Simulation summary

## free-standing (110) slab of tetragonal (P42/nmc) ZrO2 with 6 cation layers, indexed on a 3.6 × 3.6 × 5.2 Å cell, with 1 × (3 O replaced by 2 N) on each face per 26 Å² cell
r²SCAN on r²SCAN+rVV10 geometries results
remark: not checked against measurements; it may have no barrier to the lower form; only metastable
magnitude of the vacuum-level offset between the two faces: 0.01 eV

## Pt(CH3C(O)CHC(CH2)O)(acac) adsorbed on Pt(111), acac: acetylacetonate
optB88-vdW//rev-vdW-DF2 results
remark: the same calculation in rev-vdW-DF2 missed its lab check
formation energy w.r.t. Pt(s) + CH4(g) + H2O(g) + H2(g): 9.49 eV

## the gas-phase abstraction ScBr3 + GeH3 → ScBr2 + GeH3Br
PBE0-D3(BJ)//ωB97X-D3(BJ) results
remark: the same calculation in ωB97M-V missed its lab check on transition metals' reaction enthalpies
enthalpy change of the reaction at 298 K: 77.3 kJ mol⁻¹

## anatase (titania), titanium-site chromium, charge -1, spin 3/2, about D2d symmetry, nucleus: O with 2 Ti at 1.87 to 1.95 Å and 1 Cr at 1.97 Å, 1.97 Å from the atom with the most spin, mean of 4 alike
HSE06 results
integrated p spin density inside the atomic PAW sphere: -0.002 electrons